First-principles data

Calculations on the reaction Ru(tmm)(CO)3 → Ru(tmm)(CO)3* (between the inhibitors; Ru(tmm)(CO)3 = tricarbonyl(trimethylenemethane)ruthenium) at a full inhibitor layer of acetylacetone (enol) (bound by Hacac → C5H7O2* + ½ H2; 2.5 per nm²), less one molecule per cell, on pristine Ru(0001) (supercell area 1.57 nm², p_gas = 10 Pa) with transition-state theory on rev-vdW-DF2//r2SCAN+rVV10 (remark: not checked against measurements; from a constrained structure, not a true saddle; the top may be a constrained point on the way into the layer; with estimated vibrations) yield a log10 of the rate constant of the reaction from the adsorbed state in s⁻¹ (250 °C) of 10.6.

With transition-state theory on ωB97M-V//r2SCAN+rVV10, we obtain for the reaction O-H* + HfCp2Cl2 → O-Hf(C5H5)2Cl* + HCl (HfCp2Cl2 = dichlorobis(cyclopentadienyl)hafnium) at a full inhibitor layer of aniline (bound by aniline + OH* → C6H6N* + H2O; 4.2 per nm²), less one molecule per cell, on amorphous HfO2 with 6.7 OH per nm² (1.19 nm² cell, gas at 10 Pa) (remark: not checked against measurements; from a constrained structure, not a true saddle; one patch of a glass that a learned potential made; with estimated vibrations) a log10 of the rate constant of the reaction from the adsorbed state in s⁻¹ (250 °C) of -3.0.